Computed values

Task: estimate the r2SCAN+rVV10//rev-vdW-DF2 result for Ir(C2H4)2Cp adsorbed on Ir(111) (remark: the same calculation in rev-vdW-DF2 missed its lab check).
Answer: formation energy (against Ir(C2H4)2Cp(g)) -1.40 eV and formation energy with Ir(s), CH$_{4}$(g) and H$_{2}$(g) as reference states 10.54 eV

Task: estimate the ωB97M-V//ωB97X-D3(BJ) result for gaseous CH3NHC(CH3)CHCO (remark: not checked against measurements; a ground state's spin is unsure).
Answer: electron affinity (adiabatic) 0.08 eV

Q: What does CCSD(T)//PBE0-D3(BJ) give for the gas-phase reaction BCl2(NHtBu) → BCl2(NH2) + Me2C=CH2 (remark: not checked against measurements)?
A: The ΔH_298K for the reaction is 64.6 kJ/mol.

Q: What does rev-vdW-DF2//r2SCAN+rVV10 give for the reaction HfCl4 → HfCl3* + Cl* (opening one of the surface's Si-O bonds) on amorphous SiO2 with 4.1 F per nm² (1.45 nm² cell) (remark: r2SCAN+rVV10 missed its lab check on barriers; one patch of a glass that a learned potential made; the slab has a lower form)?
A: The surface reaction barrier starting from the adsorbed state is 1.09 eV and the ΔE$_{TS}$ (vs. separated reactants) is 0.64 eV.

Q: What does rev-vdW-DF2 give for Ta(CH$_{3}$)$_{2}$* on Al-terminated Al$_{3}$Ta(110)?
A: The shortest tantalum-tantalum bond from adsorbate to surface is 2.73 Å, the smallest bond length between Ta of the adsorbate and Al of the surface is 2.85 Å, the r(Ta–C) within the adsorbate is 2.17 Å and the longest carbon-hydrogen bond length in the adsorbate is 1.11 Å.

Task: estimate the transition-state theory on rev-vdW-DF2//r2SCAN+rVV10 result for 1,3-diisopropylimidazol-2-ylidene adsorbed on amorphous Al$_{2}$O$_{3}$ with 7.2 OH/nm² (2.22 nm² supercell, gas pressure 10 Pa) (remark: not checked against measurements; one patch of a glass that a learned potential made; the slab has a lower form).
Answer: log10 of the equilibrium fractional coverage of the molecular (non-dissociated) precursor state at 250 °C, ignoring its reactions 0.0

Q: What does r2SCAN+rVV10 give for tetragonal (P4mm) PbTiO$_{3}$(001) sandwiched between short-circuited Pt(001) electrodes (17 cation planes thick, ending in TiO2, at -3% biaxial strain, fcc Pt strained to fit the film, abrupt single-domain model, planes counted from the interface that the polarization points away from) (remark: not checked against measurements)?
A: The local density of states at the Fermi energy in cation plane 13 is 8.5e-05 per eV per cation, the local density of states at the Fermi energy in cation plane 14 is 0.00039 per eV per cation, the local density of states at the Fermi energy in cation plane 15 is 0.0067 per eV per cation, the local density of states at the Fermi energy in cation plane 16 is 0.022 per eV per cation and the local density of states at the Fermi energy in cation plane 17 is 0.23 per eV per cation.

Task: estimate the r2SCAN on HSE06 geometries result for a vacancy of Ga in wurtzite GaN [P63mc] (charge -2, spin 1/2, about Cs symmetry, nucleus: N with 3 Ga at 1.84 to 1.85 Å, 3.53 Å from the atom with the most spin, mean of 3 alike) (remark: in a test radical the isotropic part was over 25% off the all-electron value).
Answer: isotropic ¹⁴N hfcc 3.39 MHz and ¹⁴N dipolar HFCC A$_{dip}$ (A∥ = A$_{iso}$ + 2A_dip) 1.81 MHz

Q: What does harmonic transition-state theory on optB88-vdW//rev-vdW-DF2 give for the step in which adsorbed RuCl4 and adsorbed AlCl2 react to give adsorbed AlCl3 and adsorbed RuCl3 on Al-terminated RuAl(100) (remark: the same calculation in rev-vdW-DF2 missed its lab check on barriers; the saddle is only one stage's, and another may be higher; DFT didn't follow the whole path)?
A: The log10 of the forward reaction rate per site in s⁻¹ at unit coverages and 200 °C is 9.6, the log10 of the forward reaction rate per site in s⁻¹ at unit coverages and 300 °C is 10.0 and the log10 of the forward reaction rate per site in s⁻¹ at unit coverages and 400 °C is 10.3.

Q: What does r²SCAN give for Ge-segregated Cu(111)/Ru(0001) coincidence interface (A = 0.72 nm² per solute, coincidence lattice of 13:12 surface meshes, azimuthal rotation 16.1°, Ru strained by -2.7% and -2.7%) (remark: not checked against measurements; an idealized interface, with no sites tried inside the Ru; the conductor would break within itself first)?
A: The E(solute on Ru fracture surface) − E(substitutional solute in bulk Cu) is -0.94 eV.

Task: estimate the PBEsol result for P21/c monoclinic Hf$_{0.5}$Zr$_{0.5}$O$_{2}$ with 6.25% Y and 6.25% Gd cation-site substitution and 3.12% compensating O-site vacancies (zero pressure, one Hf$_{14}$Zr$_{14}$Y$_{2}$Gd$_{2}$O$_{62}$ SQS) (remark: not checked against measurements).
Answer: ⟨ε$_{∞}$⟩ 4.97

Task: estimate the ωB97M-V/SMD//B3LYP-D4 result for hydrolysis of the Ga–N bond in the GaN cluster model Ga(OH)$_{2}$(H$_{2}$O)-NH$_{2}$ by H2O in aqueous solution (hydrolytic cleavage in neat water with 3 additional explicit waters) (remark: this method missed its lab check; the metal has fewer neighbors than in many solids, so may react far more easily than its film; the metal may hold too few waters; ωB97M-V's barriers on metals are below measured ones).
Answer: contribution of the gas-phase electronic energy to Δ‡G at T = 25 °C -68.3 kJ/mol, continuum solvation contribution to ΔG‡ at 25 °C 69.3 kJ/mol, zero-point energy contribution to the Gibbs free energy of activation at 25 °C 3.3 kJ/mol, thermal enthalpy contribution to the Gibbs free energy of activation at 25 °C -1.0 kJ/mol and entropy term (-TΔS) of the free energy barrier at 25 °C 45.2 kJ/mol

Task: estimate the ωB97M-V//ωB97X-D3(BJ) result for the gas-phase dissociative ionization e⁻ + In(Me-amd) → In⁺ + Me-amd + 2 e⁻ (Me-amd: N,N'-dimethylacetamidinato) (remark: not checked against measurements).
Answer: thermochemical threshold at 0 K 8.98 eV

Task: estimate the r²SCAN result for F_O in amorphous Ga-Zn oxide (Ga:Zn = 2:1) (O site, d(Ga–O) = 1.86, 1.92, 2.02 Å in the defect-free cell, E$_{F}$ = E$_{CBM}$, chemical potentials from ½F$_{2}$ and ½O$_{2}$) (remark: a learned potential made the glass; not checked against measurements; one site in one model).
Answer: ΔE$_{f}$ (charge +1) -0.60 eV and ΔE$_{f}$ (charge -1) 0.00 eV

Task: estimate the r2SCAN molecular dynamics result for one impact of a neutral 14.3 eV Xe atom on bare Pt(111) (incident at 45° from the normal, on a line that passes 1.09 Å from Pt at the top and 1.00 Å from Pt at the top, slab at 0 K) (remark: not checked against measurements; one trajectory, not a mean).
Answer: number of slab bonds that remain broken 0.00

Task: estimate the ωB97M-V//ωB97X-D3(BJ) result for gaseous Ta(NEtMe) (name: (ethylmethylamido)tantalum).
Answer: tantalum 5d content of the orbital containing the added electron in the relaxed negative ion 98 % and r$_{rms}$ of the extra electron's orbital in the relaxed anion 1.5 Å